Calculated properties

RPBE ΔSCF on r²SCAN+rVV10 geometries run on clean W(110) surface, surface W atom (bonded to 10 W, and to Cl of the adsorbate; level with the adsorbate-free surface's top heavy atom; one of 2 alike) beside reacted ClF3 (split into Cl (on W) and 3 × F (on W)), coverage 0.88 per nm² (remark: its lab check passed, but had no case like this; other products may be lower) finished: W 4f7/2 binding energy (referenced to the Fermi level, calibrated to one measured line) = 31.21 eV, W 4f7/2 relative binding energy (substrate line set to zero) = -0.18 eV